Calculated properties

| Crystal | Case | Functional | Remark | d$_{min}$(Cl_ads-Au_surf) [Å] |
|---|---|---|---|---|
| atomic Cl adsorbed on bare Au(111) | coverage 0.86 per nm² | rev-vdW-DF2 | the real surface's reconstruction is left out | 2.66 |